Simulation summary

With r2SCAN+D3(BJ), we obtain for a sheet of 4H-PbI2 (P63mc) (3 layers) a conduction band minimum below the vacuum level of 3.75 eV.

Calculations on a (001) surface slab of In$_{2}$HfO$_{5}$ (thickness ≈ 11 Å, indices referred to the ordered cell) with TASK yield a conduction band minimum below the vacuum level of 2.52 eV.

Calculations on the (010) facet of Sn$_{2}$Ge$_{3}$Se$_{4}$Te (Cm) (6.1 Å thick) with r2SCAN meta-GGA yield a conduction band minimum below the vacuum level of 4.19 eV.

With PBE0@PBE, we obtain for the (110) surface of Li2SiO3 (Cmc21) (14.0 Å film) a conduction band minimum below the vacuum level of 0.86 eV.

Calculations on the (11$\bar{2}$0) facet of CuPt-ordered InGaSb$_{2}$ (6.7 Å thick) with r2SCAN meta-GGA yield a conduction band minimum below the vacuum level of 4.52 eV.

Calculations on the (010) facet of Ba$_{5}$Bi$_{2}$O$_{2}$ (C2/m) (5.5 Å thick) with r2SCAN meta-GGA yield a conduction band minimum below the vacuum level of 1.88 eV.

Calculations on a nanosheet of W$_{2}$S$_{3}$Te (C2/m) (2 layers thick) with r2SCAN+SOC yield a conduction band minimum below the vacuum level of 3.40 eV.

Experimentally, Cu2O (cuprite, Pn-3m) has an electron affinity of 3.1 eV (300 K, approximate). Calculations on the (100) facet of Cu$_{2}$O (dicopper oxide) (Cmcm) (5.5 Å thick) with vdW-DF3-opt2 yield a conduction band minimum below the vacuum level of 4.76 eV.